Formula & Symmetry & Method & Result \\
\hline
Pb2MnPaS5 & Cmc21 & DFT (r2SCAN) & volume magnetization μ$_{0M}$ 0.052 T \\
YFe$_{5}$B$_{2}$ & Immm & DFT (r2SCAN) & volume magnetization μ$_{0M}$ 1.31 T; spin polarization at the Fermi level -6 % \\
TiNi14Ga & P4/mmm & DFT (r2SCAN) & volume magnetization μ$_{0M}$ 0.48 T; spin polarization at the Fermi level -74 % \\
C$_{12}$H$_{8}$FeMoN$_{2}$O$_{4}$ & P2$_{1}$/m & r2SCAN+rVV10 & volume magnetization μ$_{0M}$ 0.16 T \\